Calculated properties

## InP0.6875As0.3125/InP0.8125As0.1875 (substrate: InP(001))
HSE06 with spin–orbit coupling results
conduction band offset of the second layer with respect to the first layer: 0.059 eV
valence band offset of the first layer with respect to the second layer: 0.088 eV
computed bandgap of the first layer: 1.020 eV
computed bandgap of the second layer: 1.166 eV

## AlP/GaP0.8125As0.1875 (substrate: AlP(001))
HSE06 with spin–orbit coupling results
conduction band offset of the second layer with respect to the first layer: 0.599 eV
valence band offset of the first layer with respect to the second layer: -0.749 eV
computed bandgap of the first layer: 2.250 eV
computed bandgap of the second layer: 2.100 eV